First-principles data

FE PbTiO₃ (tetragonal, P4mm, (001) orientation) between the Ir-terminated faces of two IrAl(001) electrodes shorted together, 17 cation planes with PbO outermost, IrAl (structure type CsCl) strained to the film's in-plane cell, sharp-interface monodomain model; RPBE on r2SCAN+rVV10 geometries (remark: the same calculation in HSE06 missed its lab check; the electrode is strained by up to 8.3%; sensitive to the k-mesh); electron barrier (interface that the polarization points away from): 0.70 eV; electron barrier (interface that the polarization points toward): 0.67 eV; hole barrier (interface that the polarization points away from): 1.07 eV; hole barrier (interface that the polarization points toward): 1.11 eV
ferroelectric o-phase (Pca21) Hf₀.₅Zr₀.₅O₂ (001) layer between two grounded Zr-terminated ZrB₂ (0001) contacts, 8 cation layers thick, ordered alloy, AlB₂-type ZrB₂ strained to match the film, abrupt interfaces, single domain, polarization relative to cubic fluorite; PBEsol on r2SCAN+rVV10 geometries (remark: the same calculation in HSE06 missed its lab check; the film became distorted at an interface); electron barrier (interface that the polarization points away from): 0.76 eV; electron barrier (interface that the polarization points toward): 0.41 eV; hole barrier (interface that the polarization points away from): 3.27 eV; hole barrier (interface that the polarization points toward): 3.61 eV